Calculated properties

bare WC(0001), ending in W, ordered monolayer of the carboxylic acid C5H10O2 (R-COOH → RCOO* + ½ H2, R = butyl), molecular coverage 3.9 nm⁻², 2 per periodic cell | rev-vdW-DF2 (remark: a carboxylate has bent over, and binds through its carbon too) | number of gauche bonds in the tails: 0 per cell | mean number of bonds to the surface: 3.5 per molecule | mean bond length from the molecule's O to the surface's W: 2.05 Å | mean bond length from the molecule's C to the surface's W: 2.48 Å
reaction AlH2(Cp)* → AlH(Cp)* + H* on Al/Cu-terminated θ-CuAl2(101) | r²SCAN+rVV10//rev-vdW-DF2 (remark: the same calculation in rev-vdW-DF2 missed its lab check; an earlier saddle may be higher) | activation barrier from the adsorbed reactant: 0.02 eV | energy of the transition state relative to the gas-phase reactant: -1.79 eV
rutile TiO2 (P42/mnm), Sc on Ti's site, with the pure elements as reservoirs | HSE06 (remark: a hybrid suits this metal reservoir poorly; not checked against measurements) | formation energy with Fermi level at valence band top (charge +1): 0.91 eV
C_Si–H complex near the interface between SiO₂ and the polar faces of 4H-SiC, distance from interface 2 3.8 Å, within 4H-SiC, (0001̄) C-face in contact with SiO₂ | HSE06 (remark: one site in one model; the passivant doesn't stay bonded at the defect; not checked against measurements) | binding energy (positive if bound) relative to a free H atom (charge 0 before and after): 1.88 eV | binding energy (positive if bound) relative to a free H atom (Fermi level at the VBM of 4H-SiC): 3.30 eV | binding energy (positive if bound) relative to a free H atom (Fermi level at mid-gap of 4H-SiC): 1.88 eV
O_i point defect near the interface of a-Al₂O₃ on a-InGaZn₄O₇, 5.1 Å into the amorphous Al2O3 from interface 1, bonded to 3 Al at charge 0, bonded to 3 Al at charge -2, Fermi level at the VBM of amorphous InGaZn4O7, against O2 molecules | HSE06 (remark: one site in one model; not converged with the cell's size; not checked against measurements) | formation energy (charge -2): 5.13 eV
ordered Hf₀.₅Zr₀.₅O₂ (Pc, monoclinic), Sr_Hf–W_Hf, chemically ordered alloy, most stable configuration at every charge state | DD-r²SCAN (remark: the supercell may bias an open shell's anisotropy; not checked against measurements) | lowest principal value of the elastic dipole (positive if it expands the crystal) (charge -2, Fermi level at the valence band top): 12.0 eV | middle principal value of the elastic dipole (positive if it expands the crystal) (charge -2, Fermi level at the valence band top): 18.7 eV | highest principal value of the elastic dipole (positive if it expands the crystal) (charge -2, Fermi level at the valence band top): 24.6 eV
4H-SiC, Fe_Si, 4H structure, defect on Si_h with net charge +2 and 2 unpaired electrons, carrier scattering not included, 1e20 defects per cm³, mean over crystal directions | HSE06 (partly with r²SCAN force constants) + T-matrix and Boltzmann transport (remark: the same calculation in r2SCAN missed its lab check on dopants that give free carriers; the defect's scattering is probably a little low; leaves out scattering by the defect's spin or reorientation; from a small supercell, whose images affect the defect strongly) | lattice thermal conductivity at 200 K: 396 W/(m K) | lattice thermal conductivity at 400 K: 163 W/(m K) | lattice thermal conductivity at 600 K: 110 W/(m K)
S vacancy complexed with NH near the amorphous HfO₂/monolayer WS₂ interface, within 1L WS₂, 1.5 Å away from interface no. 1 | HSE06+D3(BJ) (remark: one site in one model; one charge is only metastable; the passivant doesn't stay bonded at the defect; includes a wider rearrangement of the stack; this method missed its lab check) | transition level above valence band of monolayer WS2 (+2/+1): -0.26 eV
gaseous GaH2I, name: dihydridoiodogallium | G0W0@ωB97X-D3(BJ)//ωB97X-D3(BJ) | binding energy of occupied level 1 (counted from the highest, with levels of like energy grouped): 9.7 eV
amorphous In-Ga-Zn-O (In:Ga:Zn = 2:1:1), O atom (bonded to 3 In; 2.73 Å from the defect) at an O vacancy with one H 2.6 Å away (charge -1; as H on metal; the missing O was bonded to 3 In; the metals nearest to the vacant site are In at 1.7 Å, In at 1.8 Å, In at 2.3 Å, In at 3.1 Å and Ga at 3.4 Å) | r2SCAN (remark: such values missed their lab check; a learned potential made the glass; it may ionize in a larger cell; metals trap two of the electrons, and in HSE06 such forms are almost never as stable as charge +1) | quadrupole coupling C_Q of ¹⁷O: 2.65 MHz | field-gradient asymmetry η: 0.21
otherwise clean Si(001)-2×1, with one P atom in the nearest like top site that isn't bonded to the site, reaction SiH2Cl* → SiH2* + Cl* (decomposition of an adsorbed fragment; the group's Cl moves to a surface Si atom that is three or more bonds from its site, and its Si atom bonds to a surface Si atom that is two bonds from its site) at the two atoms of one dimer (Si-SiH2Cl and Si-Cl), 2.36 nm² cell | transition-state theory on RPBE//r²SCAN+rVV10 (remark: r2SCAN+rVV10 missed its lab check on barriers; a state with two lone dangling bonds may have a lower, spin-polarized form; may be too high, as neighbouring dimers tilt alike at a saddle; the reference surface relaxed to a lower form) | log10 of the rate constant of crossing the barrier in s⁻¹ (400 °C): 5.6 | log10 of the rate constant of crossing the barrier in s⁻¹ (600 °C): 7.1 | log10 of the rate constant of crossing the barrier in s⁻¹ (800 °C): 7.9 | log10 of the rate constant of crossing the barrier in s⁻¹ (1000 °C): 8.6
elementary step Al(C₂H₅)₂(dmap)(ads) → Al(C₂H₅)₂(ads) + dmap(ads) on Ni₂Al₃(101̄1) with Al termination, dmap: 1-dimethylamino-2-propoxide | optB88-vdW//rev-vdW-DF2 (remark: this method puts whole depositions too far uphill) | reaction energy (each species adsorbed separately): -0.08 eV
α-quartz SiO₂, Hf_Si–Naᵢ, charge 0, spin 1/2, about C1 symmetry, nucleus: O with 1 Si at 1.60 Å and 1 Hf at 1.95 Å, 1.95 Å from the atom with the most spin | PBEsol on HSE06 geometries (remark: this charge is never the stable one) | isotropic ¹⁷O hyperfine coupling a: -15.4 MHz | axial ¹⁷O hyperfine coupling b (A∥ = a + 2b): -1.75 MHz | quadrupole coupling eQVzz/h of ¹⁷O: -2.34 MHz | net spin on the atom (in its Voronoi cell): 0.046 electrons
MoN (Pnma), Ir migration by the vacancy mechanism, on Mo's site, paired with a vacancy of Mo, axes b < c < a, rich limits set by the pure elements or spontaneous vacancies, ignoring other compounds | RPBE on r²SCAN geometries (remark: the same calculation in r2SCAN missed its lab check; the perfect host can distort, which makes this less sure; diffusion in real samples may be far faster) | activation energy of diffusion with equilibrium vacancies (Mo-rich): 2.70 eV | activation energy of diffusion with equilibrium vacancies (N-rich): 2.26 eV
Si dangling bond (backed by three O) with Sb in place of the Si near the interface of SiO2 on Si0.5Ge0.5(001) strained to Si, depth in a-SiO₂ = 3.2 Å, relative to interface 2 | r2SCAN (remark: one site in one model; not checked against measurements) | passivation reaction energy (negative if exothermic) exchanging atoms with rhombohedral Sb and Si (Fermi level at mid-gap of Si0.5Ge0.5): 1.49 eV
Bi diffusion along the coincidence interface of Cu(111) with Si-terminated 3C-SiC(111), domain-matched at 13:9 surface unit cells, 13.9° twist, SiC carrying strains of -1.4% and -1.4% | PBEsol (remark: the same calculation in r2SCAN missed its lab check; an idealized interface) | activation energy including any defect formation (along [-101]): 1.77 eV | activation energy including any defect formation (along [1-21]): 1.77 eV | activation energy in the easiest direction minus the bulk's: 0.21 eV | activation energy in the easiest direction minus the bulk's, plus the segregation energy: -0.32 eV